{"compound": "barium titanium oxide (BaTiO3)", "space_group": "Amm2", "system": "+3% shear deformation between [010] and [100]", "method": "DFT-r2SCAN", "mean electron mass [electron masses]": 0.84, "measured": "BaTiO3 (P4mm): electron mass 6.5 m_e (n-type)"}
{"compound": "MoCu3S4", "space_group": "P-42m", "method": "SevenNet-0 (machine-learned potential)", "volume [Å³ per atom]": 19}
{"compound": "B1 strontia", "method": "AM05", "remark": "doubtful", "elastic constant C12 [GPa]": 47.85, "Poisson's ratio (Hill average)": 0.234, "longitudinal speed of sound in a polycrystal [km/s]": 5.738, "measured": "C12 43.5 GPa (rock salt, single crystal), Poisson's ratio 0.21 (cubic, polycrystal, 293 K), longitudinal speed of sound 5.674 km/s (rock salt, single crystal, 300 K, Hill average from single-crystal constants, ultrasonic pulse)"}
{"compound": "RuAgRbCl6", "space_group": "P312", "method": "MACE-MPA-0 (machine-learned potential)", "volume [Å³ per atom]": 32}
{"compound": "Au4Ge", "space_group": "I-42m", "system": "in the Au4Si lattice", "method": "DFT-HSE06", "density of states within about 0.2 eV of the Fermi level [states/eV per atom]": 0.092}
{"compound": "UNi2B2C", "space_group": "I4/mmm", "method": "DFT-PBEsol", "density of states within about 0.4 eV of the Fermi level [states/eV per atom]": 1.001, "largest spin moment on one atom [μB]": 0.839}
{"compound": "NiGeO3", "space_group": "R-3", "method": "SevenNet-0 (machine-learned potential)", "remark": "without LO-TO splitting", "top optical phonon [cm⁻¹]": 632}
{"compound": "Pt6NiCu", "space_group": "I4/mmm", "method": "MACE-MPA-0 (machine-learned potential)", "remark": "without LO-TO splitting", "top optical phonon [cm⁻¹]": 217}
{"compound": "MoZrSnS6", "space_group": "P3m1", "method": "DFT-HSE06", "remark": "doubtful: it includes the strain energy of another functional's geometry", "energy of formation [eV per atom]": -0.8}
{"compound": "α-Bi2SeO5", "system": "+1.8% shear deformation between [001] and [100]", "method": "HSE06+D3(BJ)", "theoretical band gap [eV]": 4.1}
{"compound": "Sn3Cu2AuPd6", "space_group": "Pmmm", "method": "DFT-r2SCAN", "remark": "without LO-TO splitting", "top optical phonon [cm⁻¹]": 195}
{"compound": "Cu3Pd8", "space_group": "C2/m", "method": "DFT-r2SCAN", "volume [Å³ per atom]": 14}